DFT results

Task: estimate the hybrid DFT (HSE06) result for Cd on Si's site in diamond cubic Si (Fd-3m) (charge 0, spin 1, about C3v symmetry) (remark: the ground state is unsure).
Answer: total cadmium spin population 0.25 electrons and total silicon spin population 1.75 electrons